Calculated properties

Q: What does PET-MAD-S 1.6 (machine-learned potential) give for 4H-germanium (under biaxial strain of +3% in the (10$\bar{1}$0) plane)?
A: The strain-induced change in total energy is 16.48 meV atom⁻¹ and the average in-plane stress (tensile positive) is 3.617 GPa.

Q: What does LDA give for PbGe$_{2}$Se$_{3}$ (P$\bar{3}$m1) (under biaxial strain of +1.6% in the (0001) plane)?
A: The strain-induced change in total energy is 3.807 meV atom⁻¹ and the average in-plane stress (tensile positive) is 1.636 GPa.

Q: What does GFN1-xTB (tight binding) give for hexagonal close-packed titanium (+0.75% [0001] uniaxial strain)?
A: The strain-induced change in total energy is 0.937 meV atom⁻¹ and the axial stress under uniaxial loading (tensile positive) is 1.224 GPa.

Task: estimate the PBE+D3(BJ) result for In$_{2}$PBr (Pmn2$_{1}$) (+3% strain along [100], no Poisson relaxation).
Answer: strain-induced change in total energy 4.961 meV atom⁻¹ and axial stress under uniaxial loading (tensile positive) 1.721 GPa

Task: estimate the PBEsol result for ReO3-type tungstic oxide (+2.4% [111] uniaxial strain).
Answer: strain-induced change in total energy 4.592 meV atom⁻¹ and axial stress under uniaxial loading (tensile positive) 4.643 GPa

Q: What does r2SCAN give for In6WO12 (R-3) (+1% uniaxial strain along [11-20])?
A: The strain-induced change in total energy is 0.544 meV atom⁻¹ and the axial stress under uniaxial loading (tensile positive) is 1.571 GPa.

Task: estimate the PET-MAD-S 1.6 (machine-learned potential) result for Na8InHg3Pb4 (P-6m2) (+3% biaxial strain in the (0001) plane, other dimensions held).
Answer: strain-induced change in total energy 10.12 meV atom⁻¹ and average in-plane stress (tensile positive) 1.753 GPa

Task: estimate the PET-MAD-S 1.6 (machine-learned potential) result for MoReS2Te2 (Imm2) (-1% biaxial strain in the (010) plane).
Answer: strain-induced change in total energy 1.613 meV atom⁻¹ and average in-plane stress (tensile positive) -1.211 GPa